First-principles data

reaction [Au(C3H4N2)(H2O)]⁺(aq) ⇌ [Au(C3H4N2)(OH)](aq) + H⁺(aq), ligand, in any protonation state: pyrazole; PBE0-D3(BJ)/SMD//B3LYP-D4 with no outer waters and a literature proton hydration energy (remark: the same calculation in ωB97M-V/SMD missed its lab check; the method's mean absolute error on like measurements is 4.1 log units); acid ionization constant (pK_a) at 25 °C 4.2
loss of H⁺ and H2O from [Ti(C6H7O7)(OH)(H2O)3]²⁺ to give [Ti(C6H6O7)(OH)(H2O)2]⁺ in aqueous solution, ligand, in any protonation state: citrate; ωB97M-V/C-PCM//B3LYP-D4 with no outer waters and a literature proton hydration energy (remark: the same calculation in ωB97M-V/SMD missed its lab check); acid ionization constant (pK_a) at 25 °C -14.0
ionization equilibrium [Ag(C2H8N2)(H2O)2]⁺ ⇌ H⁺ + [Ag(C2H8N2)(OH)] + H2O in aqueous media, ligand, in any protonation state: ethylenediamine; ωB97M-V/C-PCM//B3LYP-D4 with no outer waters and a literature proton hydration energy (remark: the same calculation in ωB97M-V/SMD missed its lab check); acid ionization constant (pK_a) at 25 °C 13.5
the aqueous equilibrium [TeF(OH)3(H2O)] ⇌ [TeOF(OH)2]⁻ + H2O + H⁺; PBE0-D3(BJ)/SMD//B3LYP-D4 with no outer waters and a literature proton hydration energy (remark: the same calculation in ωB97M-V/SMD missed its lab check; the method's mean absolute error on like measurements is 4.1 log units); acid ionization constant (pK_a) at 25 °C 7.2
the aqueous equilibrium [Sn(H2PO4)(OH)3(H2O)2] ⇌ [Sn(HPO4)(OH)3(H2O)2]⁻ + H⁺, ligand, in any protonation state: phosphate; LC-ωPBE-D3(BJ)/SMD//B3LYP-D4 with no outer waters and a literature proton hydration energy (remark: the same calculation in ωB97M-V/SMD missed its lab check; the method's mean absolute error on like measurements is 4.1 log units); acid ionization constant (pK_a) at 25 °C 2.7
acid ionization of [Au(C2H3N3)(H2O)3]³⁺ in water to H⁺ and the conjugate base [Au(C2H3N3)(OH)(H2O)2]²⁺, ligand, in any protonation state: 1,2,4-triazole; ωB97M-V/C-PCM//B3LYP-D4 with no outer waters and a literature proton hydration energy (remark: the same calculation in ωB97M-V/SMD missed its lab check); acid ionization constant (pK_a) at 25 °C -27.5
aqueous deprotonation step [Sn(C6H5O7)(H2O)]⁻ → [Sn(C6H4O7)(H2O)]²⁻ + H⁺, ligand, in any protonation state: citrate; ωB97M-V/SMD//B3LYP-D4 with no outer waters and a literature proton hydration energy (remark: this method missed its lab check; the method's mean absolute error on like measurements is 4.1 log units); acid ionization constant (pK_a) at 25 °C 6.3; standard Gibbs energy of reaction (Δ_rG°) at 25 °C 35.7 kJ/mol
the aqueous equilibrium [Cd(C2H7NO)(H2O)4]²⁺ + H2O ⇌ [Cd(C2H7NO)(OH)(H2O)4]⁺ + H⁺, ligand, in any protonation state: ethanolamine; ωB97M-V/SMD//B3LYP-D4 with 12 explicit outer waters (remark: this method missed its lab check; the method's mean absolute error on like measurements is 1.6 log units); acid ionization constant (pK_a) at 25 °C 10.0; standard Gibbs energy of reaction (Δ_rG°) at 25 °C 57.3 kJ/mol